We ran SevenNet-l3i5 (machine-learned potential) on Y2Ag5Si2 (P4/mmm, No. 123) (on the lattice of Y2Pd5Si2) and found that its bulk modulus B0 is 130 GPa.
When RbMg4Sb3 (P4/mmm, No. 123) is calculated with AM05, the bulk modulus B0 is 21 GPa.
We ran PET-OMat-S (machine-learned potential) on CoNiGe2Si2 (R3m) and found that its bulk modulus B0 is 134 GPa.
We ran PET-OMat-S (machine-learned potential) on Ti4MoRh3 (P4/mmm, No. 123) and found that its bulk modulus B0 is 177 GPa.
When AgNi2SbTe4 (I-42m, No. 121) is calculated with SevenNet-l3i5 (machine-learned potential), the bulk modulus B0 is 59 GPa.
When Ti2Nb3Ni5 (P4/mmm) is calculated with PET-OMat-S (machine-learned potential), the bulk modulus B0 is 171 GPa.
When Ta2CrZn (P4/mmm, No. 123) is calculated with HSE06, the bulk modulus B0 is 196 GPa.
We ran r²SCAN on WRu6Si5 (Cmmm, No. 65) and found that its bulk modulus B0 is 275 GPa.
We ran LDA on BiSeBr (P63mc) and found that its bulk modulus B0 is 27 GPa.
We ran GGA-PBEsol on ZrSi3C4 (Amm2) and found that its bulk modulus B0 is 187 GPa.
When InZrN2 (P4/mmm, No. 123) is calculated with PET-OMat-S (machine-learned potential), the bulk modulus B0 is 180 GPa.
When Sr3SnS (Pm-3m, No. 221) is calculated with optB86b-vdW, the bulk modulus B0 is 35 GPa.
When Al6P4SbAs (C222, No. 21) is calculated with GFN1-xTB (tight binding), the bulk modulus B0 is 69 GPa.
When Mn3Co4Al (Cmmm, No. 65) (Cmmm order with 42% unlike pairs) is calculated with PET-OMat-S (machine-learned potential), the bulk modulus B0 is 200 GPa.
We ran r²SCAN on KBiSn2O6 (R3, No. 146) and found that its bulk modulus B0 is 134 GPa.
When Sc2CdGa2 (P4/mbm, No. 127) is calculated with r²SCAN, the bulk modulus B0 is 81 GPa.